First-principles data

Crystal & Symmetry & Functional & Result \\
\hline
Cs4RbNaAs2 & P-6m2 & r2SCAN+rVV10 & main component V_zz of the EFG tensor at Rb 11.5 ×10²¹ V/m²; quadrupole asymmetry parameter for rubidium 0.00; Rb quadrupolar coupling constant C_Q (absolute value) 37.0 MHz; highest Rb NQR frequency 18.5 MHz; main component V_zz of the EFG tensor at Na 1.51 ×10²¹ V/m²; quadrupole asymmetry parameter for sodium 0.00 \\
RhPd₆Au & No. 123 & DFT-r2SCAN & maximum ρλ over the transport axes 13.5 ×10⁻¹⁶ Ω m²; charge-current spin polarization P_j 11 % \\
LaNiRhSbP & No. 129 & DFT-r2SCAN & Sb quadrupolar coupling constant C_Q (absolute value) 295 MHz; highest Sb NQR frequency 88.5 MHz; main component V_zz of the EFG tensor at P -1.20 ×10²¹ V/m²; quadrupole asymmetry parameter for phosphorus 0.00 \\
Na₂Ti₂Si₂O₉ & No. 60 & DFT-r2SCAN & main component V_zz of the EFG tensor at Na -0.72 ×10²¹ V/m²; quadrupole asymmetry parameter for sodium 0.87; Na quadrupolar coupling constant C_Q (absolute value) 1.81 MHz; highest Na NQR frequency 1.01 MHz; main component V_zz of the EFG tensor at Ti 3.15 ×10²¹ V/m²; quadrupole asymmetry parameter for titanium 0.45 \\
Sc₂TiGa₉ & No. 123 & DFT-r2SCAN & Ti quadrupolar coupling constant C_Q (absolute value) 5.77 MHz; highest Ti NQR frequency 1.24 MHz \\
Y₅RuZn₄ & No. 123 & DFT-r2SCAN & interband ε_2 at 3 eV 12; interband ε_2 at 5 eV 7.0 \\
CsGdCdO₃ & No. 63 & DFT-r2SCAN & electron effective mass for density of states calculations 0.49 m0; conduction band effective density of states N_c at 300 K 8.6e+18 cm⁻³; splitting between the lowest CB and the next like-spin CB 1.06 eV; effective mass of holes 4.4 m0; hole DOS mass m_dh 9.7 m0; valence-band effective DOS at 300 K 7.6e+20 cm⁻³ \\
K₃PaU₂As₆ & No. 12 & r2SCAN+rVV10 & electron effective mass along [100] 11 m0; electron effective mass along the b axis 12 m0 \\
CaGa₄S₇ & No. 31 & DFT-r2SCAN & E_hull 50 meV per atom; energy of cohesion 3.90 eV atom⁻¹; ρ_calc 3.15 g/cm³ \\
Lu₂Te₅O₁₃ & No. 2 & DFT-HSE06 & theoretical energy gap 4.2 eV \\
Cu2TaSe4 & P-42m & r2SCAN+rVV10 & enthalpy of formation -0.5 eV atom⁻¹ \\
YPt₆B₂ & No. 191 & DFT-r2SCAN & enthalpy of formation -0.8 eV atom⁻¹ \\